Simulation summary

Ta2B0.25Co0.75 (I4/mcm), random mixed crystal by r2SCAN => mean first-shell distance R for Ta–B pairs 2.53 angstrom, mean first-shell distance R for Ta–Co pairs 2.59 angstrom, average B–B nearest-neighbor distance 2.84 angstrom, mean first-shell distance R for B–Co pairs 2.41 angstrom, average Co–Co nearest-neighbor distance 2.45 angstrom